amorphous SiO₂ containing 1.4 free OH per nm², reaction Si* + 2 In(CH3)3(g) → [2 In in Si's place, with 2 CH3 adsorbed]* + Si(CH3)4(g) at a top Si atom (originally bonded to 4 O), surface area of 1.45 nm² per cell; HSE06-D3(BJ)//r2SCAN+rVV10 (remark: not checked against measurements; a state may be metastable; another Si also takes a fifth neighbour, which the equation doesn't show; one patch of a glass that a learned potential made; the site is in a strained three-membered ring; the surface is metastable, as it has a lower form); conversion-step reaction energy (negative = exothermic) -1.88 eV